Simulation summary

DFT-PBEsol run on Ba2 Mg1 S3 (#164) finished: hole effective mass (harmonic mean over directions) = 0.508 mₑ, G_H = 22.59 GPa, isotropic Young's modulus in the Voigt–Reuss–Hill (VRH) scheme = 59.31 GPa, elastic constant C11 = 72.36 GPa, elastic constant C12 = 42.72 GPa
GLLB-SC run on TiSi3C4 (P-4m2) finished: hole effective mass (harmonic mean over directions) = 0.806 mₑ